1. monoclinic Ge3O8Ti (C2/m): RPBE theoretical band gap 1.83 eV
2. HfSeTe, sheet: PW91 (remark: doubtful: so small a gap may close between the k-points) theoretical band gap 0.08 eV
3. rhombohedral In2SSi (R3m): LDA density 4.582 g/cm³, mean distance to the nearest neighbour 2.548 Å, lattice constant a 4.256 Å, lattice constant c 20.09 Å, mean distance from the Si site to its 4 nearest neighbours 2.517 Å
4. Co4GeSi3 (R3), -2.25% biaxial strain in the (0001) plane: PBEsol energy relative to the unstrained cell 14.86 meV/atom, mean in-plane stress, positive in tension -9.970 GPa